Calculations on PtTe (R-3m, No. 166) with SevenNet-l3i5 (machine-learned potential) (remark: doubtful: it includes the strain energy of another functional's geometry) yield an enthalpy of formation of -0.36 eV/atom.